Simulation summary

second TS of hydrolytic Si–Ge bond scission by H2O in aqueous SiH(GeH₃)(OH)-GeH₃ (a molecular model of SiGe), 3 further explicit waters, in pure water, direct path with no adduct; at this point: H transfer | B3LYP-D4/C-PCM | Si–Ge distance to the leaving group 4.111 Å | imaginary frequency magnitude 830 cm^-1
first intermediate in the cleavage of the Si–Ge bond of the SiGe cluster model Si(GeH₃)₃-GeH₃ by OH⁻ in water, 3 further explicit waters, etchant at 1 mol/L, associative path; at this point: adduct | B3LYP-D4/C-PCM | Si–Ge distance to the leaving group 2.929 Å | Si-O bond length (entering group) 1.790 Å | ∠(new ligand–central atom–leaving group) 177 deg
intermediate in the aqueous oxidation of the Si-Ge bond of SiF3-GeH3 (a cluster model of SiGe) by HO2⁻, 3 further explicit waters, etchant at 1 mol/L, multistep oxidation; at this point: adduct | B3LYP-D4/C-PCM | Si–Ge distance to the leaving group 2.409 Å | Si-O bond length (entering group) 1.769 Å | ∠(new ligand–central atom–leaving group) 87 deg
first TS in the aqueous-phase, H₃PO₄-promoted hydrolysis of the Si-Ge bond of SiGe modeled as the cluster SiH₂(GeH₃)-GeH₃, 3 further explicit waters, etchant at 1 mol/L, direct path with no adduct; at this point: Si-O forms and Si-Ge breaks | B3LYP-D4/C-PCM | Si–Ge distance to the leaving group 3.586 Å | imaginary frequency magnitude 103 cm^-1 | interatomic distance r(Si-O) for the developing bond 1.744 Å | entering group–reaction centre–leaving group angle 166 deg
fourth transition state in the aqueous cleavage of the Si-Ge bond of SiH3-GeH3 (a cluster model of SiGe) by F⁻, 3 further explicit waters, etchant at 1 mol/L, associative path; at this point: H transfer | B3LYP-D4/C-PCM | Si–Ge distance to the leaving group 4.258 Å | imaginary frequency magnitude 1265 cm^-1
first intermediate in the aqueous oxidation of the Si-Ge bond of SiH2(OH)-GeH3 (a cluster model of SiGe) by H2O2, 3 further explicit waters, etchant at 1 mol/L, multistep oxidation; at this point: adduct | B3LYP-D4/C-PCM | Si–Ge distance to the leaving group 2.427 Å
the second transition state in the aqueous cleavage of the Si-Ge bond of Si(GeH3)2(OH)-GeH3 (a cluster model of SiGe) by HF2⁻, 3 further explicit waters, etchant at 1 mol/L, associative path; at this point: Si-Ge breaks | B3LYP-D4/C-PCM | Si–Ge distance to the leaving group 3.543 Å | imaginary frequency magnitude 46 cm^-1
the first transition state in the aqueous cleavage of the Si-Ge bond of Si(GeH3)(OH)2-GeH3 (a cluster model of SiGe) by NH2O⁻, 3 further explicit waters, etchant at 1 mol/L, associative path; at this point: Si-O forms and H transfer | B3LYP-D4/C-PCM | Si–Ge distance to the leaving group 2.392 Å | imaginary frequency magnitude 85 cm^-1 | interatomic distance r(Si-O) for the developing bond 2.474 Å | entering group–reaction centre–leaving group angle 80 deg